r²SCAN gives a Ga atom (with a share of the trapped electrons; neighbours O at 1.91, 1.92 and 1.92 Å; nearest metal Zn at 2.51 Å; 1.6 Å from the defect) at an O vacancy (charge 0; the missing O was bonded to 1 Ga and 3 Zn; nearest metals Ga at 1.6 Å, Zn at 1.7 Å, Zn at 2.5 Å, Zn at 2.6 Å and Zn at 3.7 Å) in amorphous InGaZnO4 of low density (5.24 g/cm³) (remark: such values missed their lab check; a learned potential made the glass) a C_Q (e²qQ/h) of ⁷¹Ga of -24.9 MHz and an asymmetry parameter of the nuclear quadrupole interaction of 0.57.

HSE06 on r2SCAN geometries predicts that a Ga atom (bonded to 4 O at 1.80 to 1.86 Å) in In-Ga-Zn oxide (amorphous, 1:3:2 metal atomic ratio) (defect-free, quenched sample 2) (remark: such values missed their lab check; a learned potential made the glass) has a C_Q (e²qQ/h) of ⁷¹Ga of -14.4 MHz.

r²SCAN gives a Ga atom (bonded to 4 O at 1.81 to 1.85 Å) in amorphous Ga-Zn oxide (Ga:Zn = 5:1) (defect-free, quenched sample 2) (remark: such values missed their lab check; a learned potential made the glass) a C_Q (e²qQ/h) of ⁷¹Ga of 11.9 MHz and an asymmetry parameter of the nuclear quadrupole interaction of 0.57.

r²SCAN predicts that a Ga atom (bonded to 4 O; to 5 O without the defect; 2.27 Å from the defect) at an O vacancy (charge +2; the missing O was bonded to 2 Ga and 1 Zn; nearest metals Zn at 2.2 Å, Ga at 2.3 Å, Ga at 2.3 Å, Ga at 3.0 Å and Ga at 3.2 Å) in amorphous In-Ga-Zn oxide (In:Ga:Zn = 1:2:1) (remark: such values missed their lab check; a learned potential made the glass) has a C_Q (e²qQ/h) of ⁷¹Ga of 21.2 MHz and an asymmetry parameter of the nuclear quadrupole interaction of 0.41.

HSE06 on r2SCAN geometries gives a Ga atom (bonded to 4 O at 1.82 to 1.93 Å) in In-Ga-Zn oxide (amorphous, 5:1:6 metal atomic ratio) (defect-free, quenched sample 1) (remark: such values missed their lab check; a learned potential made the glass) a C_Q (e²qQ/h) of ⁷¹Ga of 19.0 MHz.

LAK on r2SCAN geometries predicts that a Ga atom (bonded to 4 O at 1.80 to 1.86 Å) in amorphous In-Ga-Zn oxide (In:Ga:Zn = 1:1:2) (defect-free, quenched sample 5) (remark: such values missed their lab check; a learned potential made the glass) has a C_Q (e²qQ/h) of ⁷¹Ga of -13.1 MHz.

HSE06 on r2SCAN geometries predicts that a Ga atom (bonded to 4 O; 3.09 Å from the defect) at interstitial H (charge -1; as a hydroxyl; nearest metals In at 2.6 Å, In at 2.6 Å, Ga at 2.7 Å, Zn at 2.8 Å and In at 3.1 Å) in In-Ga-Zn oxide (amorphous, 3:1:2 metal atomic ratio) (remark: such values missed their lab check; a learned potential made the glass; it may ionize in a larger cell; metals trap two of the electrons, and in HSE06 such forms are almost never as stable as charge +1) has a C_Q (e²qQ/h) of ⁷¹Ga of -17.8 MHz.

r²SCAN predicts that a Ga atom (bonded to 4 O; 2.49 Å from the defect) at an O vacancy holding two H (charge 0; as two H on metals; the missing O was bonded to 1 In and 2 Ga; nearest metals Ga at 1.8 Å, In at 2.1 Å, Ga at 2.9 Å, Ga at 3.0 Å and Ga at 3.3 Å) in In-Ga-O in the amorphous phase (In:Ga at. ratio 1:1) (remark: such values missed their lab check; a learned potential made the glass; includes a lasting rearrangement of the glass) has a C_Q (e²qQ/h) of ⁷¹Ga of 28.3 MHz and an asymmetry parameter of the nuclear quadrupole interaction of 0.82.